Computed values

Compound; Symmetry; System; Method; Remark; Result
ScAl₇N₈; Cm; vanadium dopant on a Sc site, alloy with an ordered atomic arrangement; r2SCAN with HSE06 band edges; this method missed its lab check; "maximum stable charge state 2 e; lowest stable defect charge state -1 e"
α-quartz SiO2; P3221; Sn on Si's site next to interstitial Na, in its lowest form at each charge; HSE; not checked against measurements; "algebraically smallest eigenvalue of Pij, the elastic dipole tensor, in the +1 charge state with EF at the valence-band edge (positive if the crystal expands) 0.2 eV; middle principal elastic dipole moment at charge +1, Fermi level at VBM (sign convention: positive expands the crystal) 4.4 eV; largest principal value of the elastic dipole tensor in charge state +1 with the Fermi level at the VBM (positive for lattice expansion) 10.4 eV"
Ta_5 supported on CH₃-passivated Si(111), every top-layer Si atom capped by a single CH₃; -; lowest-lying isomer found, unreacted with the support; rev-vdW-DF2; "the same calculation in r2SCAN+rVV10 missed its lab check; includes a change of depth between the clusters; rests on an intact structure that is metastable against reacting with the surface"; splitting energy into 3-atom + 2-atom adsorbed clusters 7.47 eV
single Zr atom adsorbed on Ir(100); -; -; r2SCAN+rVV10; this method missed its lab check on metal adatoms; adatom binding energy relative to the free atom (negative = bound) -8.715 eV
V_Al near the interface of coherently strained Al₀.₂₅Ga₀.₇₅N on GaN(0001); -; GaN (000-1) N-face against Al₀.₂₅Ga₀.₇₅N, interface 2, 6.1 Å into Al₀.₂₅Ga₀.₇₅N, site bonded to 4 N; HISS; "one site in one model; the same calculation in HSE06 missed its lab check"; effective Hubbard correlation energy U of the defect at charge -1 0.55 eV
gaseous GeH2Cl2; -; name: dichlorogermane; G0W0@ωB97X-D3(BJ)//ωB97X-D3(BJ); not checked against measurements; "ionisation energy of occupied level 7, counted from the highest, degenerate levels grouped 24.9 eV; ionisation energy of occupied level 8, counted from the highest, degenerate levels grouped 25.8 eV"
Ru in place of one Al atom 2.9 Å below the Al-terminated NiAl(100) surface; -; -; rev-vdW-DF2; this method missed its lab check on pure metals; energy of the impurity at this site relative to the same kind of site 5.7 Å deep (negative means more stable here) -0.71 eV
InGaZnO₄ (IGZO); P2/m; W–Sn defect pair (W_In–Sn_In), with cation order, pair on In (6×O, ⟨d⟩ = 2.19 Å) and In (6×O, ⟨d⟩ = 2.19 Å), m = 1 μB (q = +3), 2 μB (q = +2), metastable structure for q = +3; HSE; "the pair isn't bound at some charges; such values missed their lab check"; emission FWHM at 0 K for hole capture in charge state +2 0.47 eV
dissociation of adsorbed CH₂CHCH₂ into CH₂CCH₂* and H* on Si-terminated NiSi₂(111) bearing 5.2 CH₃ per nm²; -; cell cross-section 1.15 nm^2; optB88-vdW//rev-vdW-DF2; the same calculation in rev-vdW-DF2 missed its lab check on clean surfaces' barriers; "ETS − EIS, with the adsorbed reactant as initial state 1.49 eV; reverse barrier referenced to the products adsorbed separately 1.08 eV; ΔΔE_TS (covered − clean, each vs. gas phase) 0.48 eV"
ZrO2; Pca21; Rh on Zr's site; r2SCAN with HSE06 band edges; -; lowest stable defect charge state -5 e
S-doped 3C-SiC (F-43m) with 3.12% of the Si sites substituted (1.5×10²¹ cm⁻³); -; periodically repeated neutral impurity with 3m point symmetry, at the pure host's r2SCAN lattice constants, SOC not included; r²SCAN; not checked against measurements; "v_doped/v_undoped (conduction band velocity, supercell folding corrected, at the filling level for one electron per dopant) 0.83; unfolded conduction-band spectral weight at the Fermi level expected for one electron per dopant 60 %; relative S weight in conduction-band states at the one-electron-per-dopant filling level 12 %; replaced-atom character of the undoped conduction band at the energy corresponding to a filling of one electron per dopant 2.3 %"
Al₃Zr (zirconium trialuminide); I4/mmm; C atoms randomly occupying interstitial sites, D0₂₃-type, 5.8 for every 100 host lattice sites; LDA on PBEsol geometries; -; DOS at EF 0.37 states/(eV atom)
SiH4 adsorbed on Si-terminated CoSi2(111) precovered with 4.0 (Cp) per nm²; -; 1.49 nm² cell; RPBE//rev-vdW-DF2; "the same calculation in rev-vdW-DF2 missed its lab check on clean surfaces; the layer has a lower arrangement that the search missed"; surface binding energy of the adsorbate, Eb (negative if bound) 0.17 eV
cubic boron arsenide; -; Be–As defect pair (Be_B–As_B), in the q = +1 charge state; r²SCAN; "such values missed their lab check, which had only other elements; one k-point can split like atoms by about 0.3 eV"; "initial-state chemical shift of the B 1s binding energy with respect to the defect-free host, averaged over 2 atoms located 3.8 Å from the center of the defect 0.17 eV; initial-state chemical shift of the B 1s binding energy with respect to the defect-free host, averaged over 4 atoms located 4.5 Å from the center of the defect 0.12 eV; initial-state chemical shift of the B 1s binding energy with respect to the defect-free host, averaged over 4 atoms located 4.6 Å from the center of the defect 0.59 eV; B 1s initial-state CLS (binding-energy scale, perfect-crystal reference) of one atom at a distance of 5.1 Å from the defect centre 0.07 eV"
In-Ga-Zn oxide (amorphous, 1:4:1 metal atomic ratio); -; mean spectrum of 8 random O atoms, pristine, quenched model 5, 1 eV broadening, energies calibrated against the measured ZnO peak; LAK with a full core hole on r2SCAN geometries; "not checked against measurements; a learned potential made the glass"; σ_peak of the O K-edge absorption (single peak) 0.99 Mb
W on Ga's site with added H near the interface of amorphous SiO2 on β-Ga2O3(-201); -; distance into β-Ga₂O₃ from interface 1: 2.6 Å; HISS; "one site in one model; includes a wider rearrangement of the stack; its depth differs with its charge; not checked against measurements"; hydrogen binding energy (positive when bound, relative to the free atom) for a charge-conserving reaction at q = +1 1.72 eV
sapphire (alumina); -; H–Zr defect pair (Hᵢ–Zr_Al), charge -2, spin 1, about C3 symmetry, nucleus: Al with 1 H at 1.61 Å and 6 O at 1.88 to 2.15 Å, 3.4 Å from the atom with the most spin; DD-PBE0 on HSE06 geometries; -; "²⁷Al CQ -1.64 MHz; net spin within the atom's Voronoi cell -0.003 electrons"
the reaction SiH2Cl2* → SiHCl2* + H* on Co/Si-terminated CoSi(100) precovered with 3.2 Me-amd per nm²; -; 1.56 nm² cell, Me-amd: N,N'-dimethylacetamidinate; RPBE//rev-vdW-DF2; "it may split as it lands; the layer has a lower arrangement that the search missed; only an estimate, as no saddle converged; the reactant is unbound in this method, so this means little"; ETS − EIS, with the adsorbed reactant as initial state 1.16 eV
amorphous Ga-Zn oxide (Ga:Zn = 1:2); -; O atom (bonded to 1 Ga and 3 Zn at 1.87 to 2.11 Å), defect-free, quenched sample 6; LAK on r2SCAN geometries; "such values missed their lab check; a learned potential made the glass"; ¹⁷O quadrupolar coupling constant C_Q 2.66 MHz
V_O defect in the interface region of Al₂SiO₅ on GaN(0001); -; d = 4.0 Å into a-Al₂SiO₅ from interface 1 (GaN Ga face (0001) / Al₂SiO₅), site bonded to 2×Al + 1×Si; r²SCAN; "one site in one model; shallow levels aren't counted; a nearby site is lower; a lower state of another sort isn't counted; includes a wider rearrangement of the stack; a lower structure may be missing"; "stable charge state at the VBM of GaN 2 e; q(EF = E_CBM), GaN 0.00 e"
oxygen vacancy near the Si₄O₅N₂/Si(001) interface; -; 0.8 Å into the amorphous Si4O5N2 from interface 1, total charge 0, reaction: among the atoms of Si-Si + HF, a step that breaks F-H and forms Si-F and Si-H; r2SCAN+rVV10; "one path at one site in one model; a more direct path may be much lower; an end point may not be fully relaxed; may include a change elsewhere in the stack; the climb out of an intermediate well exceeds this barrier; more than one step, with one saddle converged; not checked against measurements"; forward activation energy 0.15 eV
the aqueous equilibrium [La(C6H6O7)(H2O)7]⁺ ⇌ [La(C6H5O7)(H2O)6] + H2O + H⁺; -; ligand, in any protonation state: citrate; LC-ωPBE-D3(BJ)/SMD//B3LYP-D4 with no outer waters and a literature proton hydration energy; "the same calculation in ωB97M-V/SMD missed its lab check; the method's mean absolute error on like measurements is 4.1 log units"; acidity constant pK_a at 25 °C 3.2
wurtzite gallium nitride; P6₃mc; P–Ca defect pair (P_N–Ca_Ga), energetically preferred configuration in each charge state; HSE; "the pair may not be bound; not checked against measurements"; "CTL (0/-1) referenced to the valence band edge, cell volume changed hydrostatically by -1.5% 1.101 eV; CTL (0/-1) referenced to the valence band edge, cell volume changed hydrostatically by +1.5% 1.099 eV; thermodynamic transition level ε(0/-1) relative to the valence band maximum under +2% biaxial strain in the (001) plane 1.144 eV; (0/-1) charge transition level above the VBM at +1% strain under uniaxial stress along [100], most favorable defect orientation 1.098 eV"
α-AlF3(01-12) at its fivefold site; -; ligand transfer F* + SiCl3(CH3) → Cl* + SiFCl2(CH3), which hands Cl to a top Al atom (originally bonded to 5 F), 1.92 nm² cell; HSE06-D3(BJ)//r2SCAN+rVV10; not checked against measurements; energy of the deepest minimum found relative to the separated reactants -1.46 eV